Q: What does PBEsol give for Al₈As₃Sb₅ (No. 160)?
A: The formation energy per atom is -0.2 eV per atom.

Task: estimate the GAM result for AgAl₆Sn (No. 123).
Answer: formation energy per atom 0.2 eV per atom

Task: estimate the PET-OMat-S (machine-learned potential) result for TaNi3AlGa (P4mm).
Answer: formation energy per atom -0.4 eV per atom

Q: What does MACE-MPA-0 (machine-learned potential) give for NaPb₄Ta₃O₁₂ (No. 229)?
A: The formation energy per atom is -2.2 eV per atom.

Q: What does r²SCAN give for KAlO2 (P63/mmc)?
A: The formation energy per atom is -2.6 eV per atom.
In experiments on KAlO2 (Pbca), the formation enthalpy is -1141 kJ/mol (298 K).

Q: What does r2SCAN+rVV10 give for V₂ClI₅ (No. 38)?
A: The formation energy per atom is -1.1 eV per atom.

Task: estimate the SOGGA11 result for Mn₄CoAl₅ (No. 123) (remark: doubtful: it includes the strain energy of another functional's geometry).
Answer: formation energy per atom -0.3 eV per atom

Q: What does PBEsol give for Zr₃GeO (No. 63)?
A: The formation energy per atom is -1.6 eV per atom.

Task: estimate the WC result for Mo3S4 (R-3) (remark: doubtful: it includes the strain energy of another functional's geometry).
Answer: formation energy per atom -0.9 eV per atom

Q: What does MACE-MPA-0 (machine-learned potential) give for La₆In₂N (No. 225)?
A: The formation energy per atom is -0.6 eV per atom.

Task: estimate the PBEsol result for Ga₂Al₄P₃As₃ (No. 6).
Answer: formation energy per atom -0.4 eV per atom

Task: estimate the HSE06 result for HfNbSe₃Te (No. 156) (remark: doubtful: it includes the strain energy of another functional's geometry).
Answer: formation energy per atom -1.1 eV per atom